DFT results

CH3CHCH/Ru(10-15) was studied in rev-vdW-DF2, where its closest C(ads)–Ru(surf) contact equals 2.09 angstrom, its closest H(ads)–Ru(surf) contact equals 1.81 angstrom, its longest C–H bond in the adsorbed species equals 1.22 angstrom and its longest intra-adsorbate C-C bond length equals 1.53 angstrom.